Computed values

1. monoclinic MoTiSiGe3 (C2, no. 5), -2.25% equibiaxial strain in (010): r2SCAN+SOC volume 14.7 Å³ per atom